Simulation summary

With HSEsol, we obtain for the (0001) surface of Ir2Rh [#164] (6.6 Å film) a computed E_gap of 0.0 eV.
With SOGGA11, we obtain for Cd6SnSi5P9As3 [P1] (far pair) a computed largest spacing between adjacent energy levels near the Fermi level of 0.950 eV and a computed electronic gap between occupied and empty levels of 0.950 eV.